ordered ReSe1.5S0.5, atomically thin sheet, both in-plane lattice constants changed by -1.5% / GGA-PBEsol / avg. NN distance rNN: 2.417 angstrom / thickness excluding van der Waals radii: 3.642 angstrom / minimum first-shell coordination distance d_min of Se: 2.427 angstrom / first-shell Se bond distance (max.): 2.597 angstrom
MgCdZn4O6 [Cm, No. 8], [001], [010] shear strain component = +1.8% / GGA-PBEsol / avg. NN distance rNN: 1.981 angstrom / minimum first-shell coordination distance d_min of Zn: 1.937 angstrom / first-shell Zn bond distance (max.): 1.996 angstrom
WSeTe, sheet, +3% biaxial strain in its plane / GGA-PBE / avg. NN distance rNN: 2.640 angstrom / thickness excluding van der Waals radii: 3.419 angstrom / minimum first-shell coordination distance d_min of W: 2.588 angstrom / first-shell W bond distance (max.): 2.744 angstrom
In4PAs2Sb [Amm2], +1.6% uniaxial strain along [010], other dimensions held / GGA-PBE / avg. NN distance rNN: 2.672 angstrom / minimum first-shell coordination distance d_min of In: 2.635 angstrom / first-shell In bond distance (max.): 2.834 angstrom
SbGaSe2Te [Cm, No. 8], (100) plane strained biaxially by -1.5%, remaining dimensions unchanged / PBE+D3(BJ) / avg. NN distance rNN: 2.731 angstrom / minimum first-shell coordination distance d_min of Se: 2.572 angstrom / first-shell Se bond distance (max.): 2.913 angstrom
ordered MoS0.5Se1.5, atomically thin sheet, both in-plane lattice constants changed by -1.6% / r²SCAN / avg. NN distance rNN: 2.457 angstrom / thickness excluding van der Waals radii: 3.400 angstrom / minimum first-shell coordination distance d_min of Se: 2.515 angstrom / first-shell Se bond distance (max.): 2.529 angstrom
TaMoSe4, atomically thin sheet / GGA-PBEsol / avg. NN distance rNN: 2.543 angstrom / thickness excluding van der Waals radii: 3.339 angstrom / a-axis lattice constant: 3.354 angstrom / b-axis length: 5.815 angstrom / mean bond length between the Se site and its 3 nearest neighbours: 2.553 angstrom
Ca2Bi [I4/mmm, No. 139], in the Sr2Bi lattice / GGA-PBEsol / avg. NN distance rNN: 3.448 angstrom / average first-shell bond length around the Ca site: 3.548 angstrom
ordered Ta0.75Nb0.25Ni2 [P3m1, No. 156], [0001], [1-100] shear strain component = +3% / r²SCAN / avg. NN distance rNN: 2.470 angstrom / minimum first-shell coordination distance d_min of Ni: 2.349 angstrom / first-shell Ni bond distance (max.): 2.408 angstrom
Fe2Co3Cu3 [P4mm], +3.6% biaxial strain in the (001) plane, other dimensions held / GGA-PBE / avg. NN distance rNN: 2.515 angstrom / minimum first-shell coordination distance d_min of Cu: 2.570 angstrom / first-shell Cu bond distance (max.): 2.709 angstrom
gallium oxide (Ga2O3) [Pbcn, No. 60], (001) plane strained biaxially by +2.4%, remaining dimensions unchanged / GGA-PBEsol / avg. NN distance rNN: 1.967 angstrom / minimum first-shell coordination distance d_min of Ga: 1.952 angstrom / first-shell Ga bond distance (max.): 2.189 angstrom
In2SeS, sheet, +2.4% biaxial strain in its plane / r²SCAN / avg. NN distance rNN: 2.614 angstrom / thickness excluding van der Waals radii: 5.129 angstrom / minimum first-shell coordination distance d_min of S: 2.573 angstrom / first-shell S bond distance (max.): 2.573 angstrom
ordered PtGe0.5Si0.5 [Pmn21, No. 31], (010) plane strained biaxially by +1%, remaining dimensions unchanged / GGA-PBE / avg. NN distance rNN: 2.486 angstrom / minimum first-shell coordination distance d_min of Ge: 2.526 angstrom / first-shell Ge bond distance (max.): 3.021 angstrom
In6AlGaSe8 [Amm2, No. 38], in the In6AlGaTe8 lattice / r²SCAN / avg. NN distance rNN: 2.626 angstrom / mean bond length between the Se site and its 2 nearest neighbours: 2.555 angstrom
HfW2Ti5C8 [C2/m, No. 12], [010], [001] shear strain component = +2.25% / r²SCAN / avg. NN distance rNN: 2.159 angstrom / minimum first-shell coordination distance d_min of C: 2.136 angstrom / first-shell C bond distance (max.): 2.255 angstrom
ordered WTe1.5S0.5, atomically thin sheet, both in-plane lattice constants changed by +3% / GGA-PBEsol / avg. NN distance rNN: 2.569 angstrom / thickness excluding van der Waals radii: 3.678 angstrom / minimum first-shell coordination distance d_min of W: 2.408 angstrom / first-shell W bond distance (max.): 2.749 angstrom